| Formula | Symmetry | Case | Method | Remark | Result | experiment |
|---|---|---|---|---|---|---|
| HfSiO₄ | I4₁/amd | - | HSE06+BSE | - | binding energy E_b of the lowest-energy direct exciton 1.015 eV; E_X (lowest bright state) 6.630 eV; refractive index at λ = 589 nm from the Bethe–Salpeter equation 1.986 | - |
| RbKH₂S₂O₆ | P1̄ | 2/2 superlattice | HSE06+BSE | - | binding energy E_b of the lowest-energy direct exciton 2.235 eV; E_X (lowest bright state) 4.426 eV; refractive index at λ = 589 nm from the Bethe–Salpeter equation 1.679 | - |
| InNbO₄ | Cmcm | - | HSE06+BSE | - | binding energy E_b of the lowest-energy direct exciton 0.616 eV; refractive index at λ = 589 nm from the Bethe–Salpeter equation 2.011 | - |
| wurtzite MgO | P63mc | - | HSE06+BSE | - | binding energy E_b of the lowest-energy direct exciton 0.669 eV; E_X (lowest bright state) 4.502 eV; refractive index at λ = 589 nm from the Bethe–Salpeter equation 1.774 | MgO (periclase, Fm-3m): refractive index = 1.74 (visible light); MgO (rocksalt, Fm-3m): exciton binding energy = 145 meV |
| NaNbO₃ | Pm3̄m | - | G0W0+BSE | - | binding energy E_b of the lowest-energy direct exciton 0.327 eV; E_X (lowest bright state) 3.723 eV; refractive index at λ = 589 nm from the Bethe–Salpeter equation 2.442 | - |
| Ca₂ZrSiO₆ | P4/mmm | 1/1 superlattice | HSE06+BSE | - | binding energy E_b of the lowest-energy direct exciton 0.652 eV; E_X (lowest bright state) 4.846 eV; refractive index at λ = 589 nm from the Bethe–Salpeter equation 2.105 | - |
| Na2SiO3 | Cmc21 | - | G0W0+BSE | - | binding energy E_b of the lowest-energy direct exciton 1.207 eV; E_X (lowest bright state) 6.436 eV; refractive index at λ = 589 nm from the Bethe–Salpeter equation 1.550 | refractive index = 1.52 (at 589 nm) |
| MnWO4 | P2/c | - | HSE06+BSE | not the ground state | binding energy E_b of the lowest-energy direct exciton 0.412 eV; refractive index at λ = 589 nm from the Bethe–Salpeter equation 2.433 | refractive index = 2.22 (huebnerite, at 589 nm) |
| RbCuC₂ | P4₂/mmc | - | HSE06+BSE | - | binding energy E_b of the lowest-energy direct exciton 0.974 eV; E_X (lowest bright state) 2.416 eV; strong-absorption edge at α = 10 × 10⁴ cm⁻¹ 2.412 eV | - |
| MgSnSi2O6 | - | sheet | HSE06+BSE | - | binding energy E_b of the lowest-energy direct exciton 1.886 eV; E_X (lowest bright state) 2.914 eV | - |
| LuScH₂Br₄ | P6̄m2 | 1/1 superlattice | HSE06+BSE | doubtful | binding energy E_b of the lowest-energy direct exciton 0.630 eV; E_X (lowest bright state) 3.153 eV; refractive index at λ = 589 nm from the Bethe–Salpeter equation 2.405 | - |
| PNBr₂ | Cmc2₁ | - | evGW+BSE | - | binding energy E_b of the lowest-energy direct exciton 1.674 eV; E_X (lowest bright state) 5.828 eV; refractive index at λ = 589 nm from the Bethe–Salpeter equation 1.740 | PNBr2 (Pnma): refractive index = 1.742 (single crystal, middle principal value) |
| xenotime-type GdAsO₄ | - | - | HSE06+BSE | doubtful | binding energy E_b of the lowest-energy direct exciton 0.720 eV; E_X (lowest bright state) 5.257 eV; refractive index at λ = 589 nm from the Bethe–Salpeter equation 1.846 | - |
| SiS₂ | - | nanosheet | HSE06+BSE | - | binding energy E_b of the lowest-energy direct exciton 0.879 eV; E_X (lowest bright state) 2.395 eV | - |
| Sc₂Se₃ | - | nanosheet | HSE06+BSE | - | binding energy E_b of the lowest-energy direct exciton 0.517 eV; E_X (lowest bright state) 2.320 eV | - |
| ZrSeHI | - | nanosheet | HSE06+BSE | - | binding energy E_b of the lowest-energy direct exciton 0.746 eV; E_X (lowest bright state) 1.915 eV | - |
| BaSrGaNbO₆ | F4̄3m | 1/1 superlattice | HSE06+BSE | - | binding energy E_b of the lowest-energy direct exciton 0.828 eV; refractive index at λ = 589 nm from the Bethe–Salpeter equation 2.231 | - |
| LaAgO₃ | Ama2 | - | HSE06+BSE | doubtful | binding energy E_b of the lowest-energy direct exciton 0.898 eV; E_X (lowest bright state) 2.157 eV | - |
| RbKCu₂C₄ | Pmmm | 2/2 superlattice | HSE06+BSE | - | binding energy E_b of the lowest-energy direct exciton 0.904 eV; E_X (lowest bright state) 2.452 eV; strong-absorption edge at α = 10 × 10⁴ cm⁻¹ 2.459 eV | - |
| Mg₂PN₃ | Cmc2₁ | - | HSE06+BSE | - | binding energy E_b of the lowest-energy direct exciton 0.784 eV; reflectance at 589 nm 12.70 %; refractive index n (λ = 589 nm) 2.107 | - |
| wolframite-type ScNbO₄ | P2/c | - | HSE06+BSE | - | binding energy E_b of the lowest-energy direct exciton 0.639 eV; E_X (lowest bright state) 4.728 eV; refractive index at λ = 589 nm from the Bethe–Salpeter equation 2.340 | - |
| TiGeO₄ | P4̄2₁m | 2/2 superlattice | HSE06+BSE | - | binding energy E_b of the lowest-energy direct exciton 0.417 eV; reflectance at 589 nm 16.56 %; refractive index n (λ = 589 nm) 2.372 | - |
| CsCN | R3m | - | HSE06+BSE | - | binding energy E_b of the lowest-energy direct exciton 2.550 eV; E_X (lowest bright state) 4.616 eV; strong-absorption edge at α = 10 × 10⁴ cm⁻¹ 4.522 eV; reflectance at 589 nm 6.948 %; refractive index n (λ = 589 nm) 1.716 | - |
| tetragonal scheelite BiVO₄ | - | - | HSE06+BSE | - | binding energy E_b of the lowest-energy direct exciton 0.300 eV; E_X (lowest bright state) 3.040 eV; strong-absorption edge at α = 10 × 10⁴ cm⁻¹ 2.871 eV; reflectance at 589 nm 21.70 %; refractive index n (λ = 589 nm) 2.744 | BiVO4 (phase not stated): refractive index = 2.45 (single crystal, at 670 nm, mean refractive index) |